Simulation summary

Crystal; System; Theory; Remark; Result
a-TiO2 slab with 4.1 surface OH per nm²; "reaction O-H* + Ru(EtCp)2 → O-Ru(EtCp)* + EtCpH (Ru(EtCp)2 = bis(ethylcyclopentadienyl)ruthenium) at a full inhibitor layer of aniline (bound by aniline + OH* → C6H6N* + H2O; 2.7 per nm²), less one molecule per cell,, 1.46 nm² periodic slab model"; r2SCAN+rVV10; "not checked against measurements; an unconfirmed saddle; one patch of a glass that a learned potential made"; "ETS relative to the separated reactants 0.98 eV; activation barrier from the adsorbed state 2.12 eV; ΔE‡ shift of the TS level by the inhibitor (inhibited − uninhibited, best site on each) 0.58 eV"
Si(100)-(2×1):H with one H per dimer atom; "reaction Si-H* + MoCl5 → Si-Cl* + MoHCl4 at a full inhibitor layer of butylphosphonic acid (bound by BuPO3H2 + H* → PC4H10O3* + H2; 5.1 per nm²), less one molecule per cell,, 1.18 nm² periodic slab model"; rev-vdW-DF2//r2SCAN+rVV10; "not checked against measurements; a structure isn't fully relaxed; from a constrained structure, not a true saddle"; "ETS relative to the separated reactants 1.74 eV; activation barrier from the adsorbed state 2.37 eV; ΔE‡ shift of the TS level by the inhibitor (inhibited − uninhibited, best site on each) 1.80 eV"
a-Si3N4 with 4.3 NH2/nm² and 4.3 NH/nm²; "reaction [C5H7O2]* + Mo(cht)(CO)3 → [C5H7O2]Mo(cht)(CO)2* + CO (Mo(cht)(CO)3 = tricarbonyl(cycloheptatriene)molybdenum) at a full inhibitor layer of acetylacetone (enol) (bound by Hacac + NH2* → C5H7O2* + NH3; 3.4 per nm²), 1.16 nm² periodic slab model"; rev-vdW-DF2//r2SCAN+rVV10; "not checked against measurements; an unconfirmed saddle; its edge-sharing tetrahedra may be unusually reactive; one patch of a glass that a learned potential made; the slab has a lower form"; "ETS relative to the separated reactants 0.80 eV; activation barrier from the adsorbed state 1.37 eV"
amorphous SiO2 with 4.1 OH per nm²; "reaction O-[C3H9Si]* + MoOF4 → O-MoOF3* + [C3H9Si]F at a full inhibitor layer of (dimethylamino)trimethylsilane (bound by SiMe3(NMe2) + H* → SiC3H9* + C2H7N; 2.8 per nm²), less one molecule per cell,, 1.45 nm² cell"; optB88-vdW//r2SCAN+rVV10; "not checked against measurements; one patch of a glass that a learned potential made; the slab has a lower form"; "ETS relative to the separated reactants 0.80 eV; activation barrier from the adsorbed state 1.62 eV; E(adsorbed products) − E(separated reactants) -0.68 eV; overall reaction energy, separated reactants to separated products -0.26 eV"
Cu (111), bare; "reaction Ru(EtCp)2 → C14H17Ru* + H* (by C-H scission; Ru(EtCp)2 = bis(ethylcyclopentadienyl)ruthenium) at a full inhibitor layer of aniline (bound by aniline → C6H6N* + ½ H2; 5.4 per nm²), less one molecule per cell,, 1.48 nm² periodic slab model"; optB88-vdW//r2SCAN+rVV10; not checked against measurements; "ETS relative to the separated reactants 1.62 eV; activation barrier from the adsorbed state 2.52 eV; ΔE‡ shift of the TS level by the inhibitor (inhibited − uninhibited, best site on each) 1.45 eV; E(adsorbed products) − E(separated reactants) 1.24 eV"
a-Al2O3 slab with 7.2 surface OH per nm²; "reaction [C2H3O2]* + AlMe2(OiPr) → Me* + [C2H3O2]AlMe(OiPr)* (AlMe2(OiPr) = isopropoxodimethylaluminium) at a full inhibitor layer of acetic acid (bound by AcOH + OH* → C2H3O2* + H2O; 5.4 per nm²), 1.11 nm² periodic slab model"; optB88-vdW//r2SCAN+rVV10; "not checked against measurements; one patch of a glass that a learned potential made; the reference layer relaxed to a lower form; the slab has a lower form"; "ETS relative to the separated reactants 0.86 eV; activation barrier from the adsorbed state 2.38 eV; E(adsorbed products) − E(separated reactants) 0.20 eV"
W (110), bare; "reaction [S]* + Ta(NMe2)5 → NMe2* + [S]Ta(NMe2)4 (Ta(NMe2)5 = pentakis(dimethylamido)tantalum) at a full inhibitor layer of butanethiol (bound by BuSH → C4H9* + S* + ½ H2; 2.7 per nm²), 1.48 nm² periodic slab model"; optB88-vdW//r2SCAN+rVV10; not checked against measurements; "ETS relative to the separated reactants 1.30 eV; activation barrier from the adsorbed state 2.46 eV; overall reaction energy, separated reactants to separated products 2.99 eV"
a-HfO2 slab with 6.7 surface OH per nm²; "reaction O-H* + HfCp(NMe2)3 → O-Hf(C5H5)(NMe2)2* + HNMe2 (HfCp(NMe2)3 = (cyclopentadienyl)tris(dimethylamido)hafnium) at a full inhibitor layer of acetic acid (bound by AcOH + OH* → C2H3O2* + H2O; 6.7 per nm²), less one molecule per cell,, 1.19 nm² periodic slab model"; HSE06-D3(BJ)//r2SCAN+rVV10; "not checked against measurements; a surface atom is drawn up, over an unknown barrier; from a constrained structure, not a true saddle; one patch of a glass that a learned potential made; the top may be a constrained point on the way into the layer"; "ETS relative to the separated reactants 1.88 eV; ΔE‡ shift of the TS level by the inhibitor (inhibited − uninhibited, best site on each) 3.63 eV"